DFT results

According to r²SCAN, Fr2PdH6 (Fm-3m) has an electron DOS effective mass of 2.5 m_e, a N_C (300 K) of 9.9e+19 cm⁻³, an energy separation to the next conduction band of 1.33 eV, a hole effective mass m_p* of 2.3 m_e, a hole DOS effective mass of 10 m_e and a N_v at room temperature of 8.5e+20 cm⁻³.
According to r2SCAN+rVV10, K2BaNp2S7 (I4/mmm) has an electron DOS effective mass of 5.2 m_e, a N_C (300 K) of 3e+20 cm⁻³, a gap to the next-higher conduction band in the same spin channel of 0.11 eV, a hole effective mass m_p* of 1.5 m_e, a hole DOS effective mass of 2.1 m_e and a N_v at room temperature of 7.4e+19 cm⁻³.
At the r2SCAN+U level, FeNb₃(PO₄)₆ (No. 146) shows an electron DOS effective mass of 15 m_e, a N_C (300 K) of 1.5e+21 cm⁻³, a gap to the next-higher conduction band in the same spin channel of 0.00 eV, an energy separation to the opposite-spin conduction band minimum of 0.16 eV, a hole effective mass m_p* of 9.5 m_e and a hole DOS effective mass of 13 m_e.
According to r²SCAN, K₂ZrTiO₅ (No. 36) has an electron DOS effective mass of 11 m_e, a N_C (300 K) of 9.7e+20 cm⁻³, an energy separation to the next conduction band of 0.00 eV, a hole effective mass m_p* of 8.7 m_e, a hole DOS effective mass of 14 m_e and a N_v at room temperature of 1.3e+21 cm⁻³.